Simulation summary

Compound & Symmetry & Case & Theory & Remark & Result \\
\hline
beta-Ga2O3 & C2/m, monoclinic & nearest-neighbor N_O–V_O pair, on the O site with 4 Ga neighbours at a mean 2.01 Å and the O site with 3 Ga neighbours at a mean 1.87 Å, net spin 0 μB at charge +3 and 1 μB at charge +2 & r2SCAN meta-GGA & the pair isn't bound at some charges; one charge would lose its carrier to a band; this method missed its lab check & charge-state transition level (3+/2+) referenced to the VBM -0.01 eV; charge-state transition level (3+/2+) under the CBM 3.03 eV \\
HfZrO4 & P-1 & Fe on Zr's site, an ordered alloy & DD-RSH-CAM & less sure for a partly filled d or f shell; this method missed its lab check & charge-state transition level (0/−) referenced to the VBM 1.55 eV; charge-state transition level (0/−) under the CBM 4.98 eV; charge-state transition level (−/2−) referenced to the VBM 4.54 eV; charge-state transition level (−/2−) under the CBM 1.99 eV \\